Calculated properties

According to r²SCAN+rVV10, the removal of one surface atom as PdBr2(g) on Br-covered Pd(111) at a coverage of 3.8 Br atoms/nm², starting from the clean surface (0.79 nm² slab cell) (remark: not checked against measurements; an upper bound; its electronic state is in doubt; r2SCAN+rVV10's magnetism here may be an artefact) has a lowest removal energy found among the sites, with any ligands supplied by the surface of 6.36 eV. At the harmonic transition-state theory on rev-vdW-DF2 level, the reaction Al(Cp)* → Al* + (Cp)* on Al-terminated D023-ZrAl3(110) (remark: this method missed its lab check on barriers) shows a 200 °C forward rate constant, log10(k/s⁻¹) of 6.4, a 300 °C forward rate constant, log10(k/s⁻¹) of 7.5, a 400 °C forward rate constant, log10(k/s⁻¹) of 8.3, a log10 of the reverse rate coefficient in s⁻¹ per surface site at 300 °C, for unit coverages of the reacting species of 7.0 and a log₁₀ of the surface reaction probability per collision from the gas phase at 300 °C of 0.0. At the DD-RSH-CAM level, N on S's site in stibnite Sb2S3 in Pnma (on the 4c site with 3 Sb neighbours at a mean 2.75 Å) (remark: this charge state isn't settled) shows a shortest N–Sb bond length, q = -1 of 2.09 Å and a displacement of N from the lattice site in charge state -1 of 0.72 Å. According to HSE06, Tc on Si's site in alpha-quartz SiO2 in P3221 (net spin 3 μB at charge 0 and 4 μB at charge -1) (remark: such values missed their lab check) has a reorganization energy in charge state 0, from the optimized geometry of charge state -1 of 1.61 eV, a Huang–Rhys factor for lattice relaxation after the charge-state change -1 → 0, evaluated in charge state 0 of 67, a ħω_eff, charge state q = 0, along the 0/-1 configuration coordinate of 20 meV, a reorganization energy in charge state -1, from the optimized geometry of charge state 0 of 1.56 eV, a Huang–Rhys factor for lattice relaxation after the charge-state change 0 → -1, evaluated in charge state -1 of 52 and a ħω_eff, charge state q = -1, along the 0/-1 configuration coordinate of 25 meV. According to binary-encounter-Bethe (BEB) theory on G0W0 levels//ωB97X-D3(BJ), gaseous THF (name: tetrahydrofuran) (remark: not checked against measurements) has an electron-impact ionization rate constant (Maxwellian EEDF, Te = 2 eV) of 2e-16 m³/s, an electron-impact ionization rate constant (Maxwellian EEDF, Te = 3 eV) of 1.9e-15 m³/s, an electron-impact ionization rate constant (Maxwellian EEDF, Te = 5 eV) of 1.4e-14 m³/s and an electron-impact ionization rate constant (Maxwellian EEDF, Te = 10 eV) of 7.9e-14 m³/s. According to HSE06, the W_Ge defect in alpha-germanium (at the measured lattice, charge 0, spin 1, about Td symmetry, nucleus: Ge with 4 Ge at 2.45 Å, 4.03 Å from the atom with the most spin, mean of 12 alike) (remark: the isotropic part lacks core polarization) has a ⁷³Ge hyperfine principal value A1 (ordered by increasing magnitude) of -6.96 MHz, an intermediate-magnitude principal value of the ⁷³Ge hyperfine tensor of -6.98 MHz and a principal component of A(⁷³Ge) with the largest absolute value of -8.10 MHz. According to optB88-vdW//rev-vdW-DF2, the dissociation of adsorbed CH₃OH to adsorbed CH₃O and H on Sc/Si-terminated ScSi(010) (unit cell with c < a < b) (remark: the same calculation in rev-vdW-DF2 missed its lab check) has a reaction barrier measured from the adsorbed reactant of 0.41 eV and an apparent activation energy relative to the gas-phase reactant of -0.59 eV. At the B3LYP-D4/C-PCM level, Si–Si bond cleavage in the SiGe cluster model Si(OH)₃-Si(SiH₃)(GeH₃)₂ by HF₂⁻ in aqueous solution (associative pathway, 3 additional explicit waters, etchant concentration 1 mol/L) (remark: this method missed its lab check) shows a Gibbs energy change at 25 °C on going from the structure at the foot of the ωB97M-V barrier to the one at its top of 58.6 kJ/mol. At the r²SCAN level, an O atom (bonded to 1 In and 2 Ga; 2.78 Å from the defect) at interstitial H (charge +1; as a hydroxyl; nearest metals In at 2.6 Å, Ga at 2.7 Å, In at 2.7 Å, In at 2.9 Å and In at 3.0 Å) in non-crystalline In–Ga–Zn oxide with [In]:[Ga]:[Zn] = 3:1:1 (remark: not checked against measurements; a learned potential made the glass; without the cell's charged background, about 0.2 eV higher per unit of positive charge; with the core hole its sign may differ) shows an initial-state O 1s core-level binding energy shift relative to the O average in the defect-free film of 0.99 eV and an initial-state contribution to the O 1s binding energy shift, referenced to the same atom with no defect present of 0.22 eV. According to harmonic transition-state theory on RPBE//rev-vdW-DF2, HCOOH* → CHOH* + O* on Rh(111) with 2.5 Me-amd per nm² (1.57 nm² cell, Me-amd: N,N'-dimethylacetamidinate) (remark: the barrier may be too high, as the path starts above the reactants' lowest state) has a 200 °C forward rate constant, log10(k/s⁻¹) of -5.9, a 300 °C forward rate constant, log10(k/s⁻¹) of -3.0, a 400 °C forward rate constant, log10(k/s⁻¹) of -0.9 and a log10 of the reverse rate coefficient in s⁻¹ per surface site at 300 °C, for unit coverages of the reacting species of 4.3. According to r²SCAN on r²SCAN+rVV10 geometries, a free-standing (0001) film of 4 cation layers cut from hexagonal (P-3m1) La2O3 (indexed on a 3.9 × 3.9 × 6.1 Å cell, 2×2 cell, with 3 HCl taken up on each face per 53 Å² cell) (remark: not checked against measurements; the film left that phase as it relaxed, and what it became depends on the search; the phase may yet survive in DFT) has a surface excess energy per unit area relative to the parent crystal and gaseous HCl at 0 K, averaged over both sides of -1.160 J/m², an energy relative to bulk h-phase (P-3m1) and molecular HCl at 0 K of -483.5 meV per cation and an average adsorption energy E_ads per HCl molecule, referenced to the clean slab (negative if favourable) of -2.169 eV. At the rev-vdW-DF2//r²SCAN+rVV10 level, the reaction O(surface) + 1/2 S2(g) → S(surface) + 1/2 O2(g) on WO₃(001) (monoclinic, initially bare) after O → S substitution at 5.5 nm⁻² (1.08 nm² slab cell) (remark: not checked against measurements) shows a mean ΔE_rxn from zero up to this coverage of 1.89 eV. According to PBEsol, boundary diffusion of Ga in fcc Cu along the Σ11 (113)[1-10] symmetric tilt boundary (remark: the same calculation in r2SCAN missed its lab check) has an energy of the segregated solute minus that at its most stable site in bulk Cu of -0.12 eV. At the HSE06 on r²SCAN+rVV10 geometries level, polar orthorhombic (Pca21) HfO2 with Y on 12.5% of the cation sites and compensating vacancies on 3.12% of the O sites ((001) film at +2% biaxial strain, one quasi-random Hf28Y4O62 cell) (remark: not checked against measurements) shows a calculated bandgap energy (counting any defect levels) of 5.37 eV. At the r²SCAN+rVV10 level, an isolated P adatom on Ru(0001) shows a shortest adatom–Ru bond length at the global-minimum site of 2.28 Å, a perpendicular height over the clean surface's highest atom, in the most favorable site of 1.61 Å, a Bader charge at the preferred adsorption site of -0.17 e, a magnitude of the adatom's Hirshfeld magnetic moment (spin only) at the lowest-energy site of 0.00 μB and a ΔE(hcp − fcc) of -0.310 eV. At the optB88-vdW//rev-vdW-DF2 level, Rh(CH₂CHCH₂)(CO)₂ on the Al/Rh-terminated (110) surface of RhAl at an initial CH₃ coverage of 5.9 nm⁻² (slab cell with a surface area of 1.01 nm²) (remark: the same calculation in rev-vdW-DF2 missed its lab check on clean surfaces) shows a ΔE_ads (negative for stable adsorption) of -2.11 eV and an E_ads − E_ads(clean surface), positive if weaker of 0.79 eV.